Calculated properties

Q: What does r2SCAN give for an H atom (neighbours Zn at 1.75 Å (which has 2 O), In at 1.78 Å (4 O); nearest O at 2.52 and 2.56 Å) at an O vacancy holding one H (charge -1; as H on metal; the missing O was bonded to 1 Ga and 2 Zn; nearest metals Zn at 1.3 Å, Zn at 1.6 Å, Ga at 1.7 Å, In at 3.1 Å and Zn at 3.5 Å) in low-density a-InGaZnO4 model with ρ = 5.24 g·cm⁻³ (remark: such values missed their lab check, which had only other elements; a learned potential made the glass; metals trap two of the electrons, and in HSE06 such forms are almost never as stable as charge +1)?
A: The quadrupolar coupling C_Q(²H) is 0.061 MHz and the ηQ is 0.39.